DFT results

| crystal | symmetry | theory | remark | directionally averaged hole effective mass (harmonic mean) [mₑ] |
|---|---|---|---|---|
| B₂NP | P6̄m2 | vdW-DF | doubtful: the gap is so narrow that the bands may be inverted | 0.159 |